Calculated properties

[PBEsol on HSE06 geometries] diamond cubic Si, O–F defect pair (O_i–F_i), charge 0, spin 1/2, about Cs symmetry, nucleus: Si with 4 Si at 2.31 to 2.36 Å, 2.31 Å from the atom with the most spin, mean of 2 alike (remark: this charge is never the stable one; the isotropic part lacks core polarization): Si-29 contact hyperfine constant = -37.1 MHz, ²⁹Si anisotropic hyperfine parameter b (with A∥ = a + 2b) = -0.51 MHz